formula	space group	theory	formation energy per atom [eV atom⁻¹]	experiment
orthorhombic WIrB$_4$	Pmma, No. 51	r²SCAN	-0.29	-
trigonal BaGe$_2$ (barium digermanide)	P$\bar{3}$m1, No. 164	r²SCAN	-0.60	-
monoclinic Sc$_2$NiB$_6$	P2/m, No. 10	GGA-PBE	-0.65	-
NaLi2VO4	I-42m	r2SCAN+D3	-2.50	-
NaUOsO6	P21	r²SCAN	-2.23	-
orthorhombic Ti$_4$NiAl$_8$	Cmmm, No. 65	r²SCAN	-0.46	-
hexagonal V$_2$OsN	P$\bar{6}$m2, No. 187	r²SCAN	-0.68	-
tetragonal YCu$_2$Si$_2$	I4/mmm, No. 139	r²SCAN	-0.63	-
NbOsIr2	P4/mmm	r²SCAN	-0.50	-
Li2OsF6	P42/mnm	r²SCAN	-2.50	-
Sn2SbS2I3	Cmc21	r2SCAN+rVV10	-0.42	-
orthorhombic ZnMoTeO$_6$	P2$_1$2$_1$2, No. 18	r2SCAN+rVV10	-1.71	-
SrMnOS	P63mc	r²SCAN	-2.17	-
monoclinic sodium nickelate	-	HSE06+D3	-1.43	-
Ta2Ir6B	Fm-3m	GGA-PBE	-0.54	-
monoclinic TlV$_2$F$_6$	C2/m, No. 12	r2SCAN+U	-2.89	-
CaGdCu2Ge2	P-3m1	r²SCAN	-0.62	-
tetragonal Ni$_4$CoO$_4$(PO$_4$)	I$\bar{4}$m2, No. 119	r²SCAN	-1.47	-
hexagonal Zr$_2$TiO$_3$	P$\bar{6}$2m, No. 189	GGA-PBE	-2.59	-
orthorhombic BaHgZnSb$_2$	Pnma, No. 62	r²SCAN	-0.59	-
orthorhombic lanthanum indium oxide	Pnma, No. 62	HSE	-2.60	-
rhombohedral Ra$_3$(PO$_4$)$_2$	R$\bar{3}$m, No. 166	r²SCAN	-3.07	-
tetragonal La$_2$MoO$_6$	I$\bar{4}$2m, No. 121	r²SCAN	-3.10	-
NpAs	Pm-3m	GGA-PBE	-0.55	-
orthorhombic Zn(OH)$_2$ (zinc(II) hydroxide)	Pmn2$_1$, No. 31	r²SCAN	-1.24	Zn(OH)2 (epsilon, P212121): formation enthalpy = -639.06 kJ/mol
trigonal NaSmS$_2$	P$\bar{3}$m1, No. 164	vdW-DF-cx	-1.83	-
orthorhombic CsMnFeF$_6$	Imma, No. 74	r2SCAN+U	-2.90	-
monoclinic IrTeBr	C2/m, No. 12	r2SCAN+D4	-0.31	-
rhombohedral InPa(BO$_3$)$_2$	R$\bar{3}$, No. 148	r²SCAN	-2.71	-
LiFeSe2	R3m	r2SCAN+rVV10	-0.65	-
orthorhombic Li$_2$HgO$_2$	Fddd, No. 70	r²SCAN	-1.39	-
cubic Cs$_2$SiF$_6$ (caesium hexafluorosilicate)	Fm$\bar{3}$m, No. 225	r²SCAN	-3.43	formation enthalpy = -2801 kJ/mol (298 K)